First-principles data

Compound & System & Method & Remark & Core-level Si 2p3/2 binding energy (from the vacuum level of the adsorbate-free surface, calibrated to one measured line) [eV] & Core-level Si 2p3/2 binding-energy shift (relative to the substrate's own line) [eV] \\
\hline
β-Si$_3$N$_4$(0001) surface with 6.0 OH and 6.0 NH groups per nm² & Si atom (bonded to 3 Cl and Si, and to O of the surface) of intact adsorbed Si2Cl6, coverage 0.67 per nm² & HSE06 ΔSCF on r2SCAN+rVV10 geometries & its lab check passed, but had no case like this; the surface is metastable, as it has a lower form; partly dissociated, with a bond stretched by over 18%; a bond of the surface opens & 108.31 & 1.17 \\